RPBE-D3(0) on r2SCAN+rVV10 geometries predicts that one H2O molecule on free-standing monolayer h-BN with a ten-atom hole (two fused rings) whose 8 rim atoms each carry one H (the relaxed defect's two sides differ, and one is called the upper) (remark: r2SCAN+rVV10 missed its lab check on the few such cases measured; the molecule can also react with the sheet; partly strain, at r2SCAN+rVV10's lattice constant) has a barrier to pass through the sheet from its physisorption well on the upper side of 0.062 eV.